At the DD-PBE0 on HSE06 geometries level, Zn on Si's site next to interstitial C in diamond cubic Si (Fd-3m) (charge -1, spin 1/2, about C2v symmetry, nucleus: Si with 1 C at 1.80 Å and 3 Si at 2.33 to 2.46 Å, 1.8 Å from the atom with the most spin, mean of 2 alike) (remark: a lower, rearranged state exists; the isotropic part lacks core polarization) shows an isotropic part of the ²⁹Si hyperfine tensor of 25.1 MHz and a ²⁹Si dipolar hyperfine coupling T (A∥ = a_iso + 2T) of -0.39 MHz.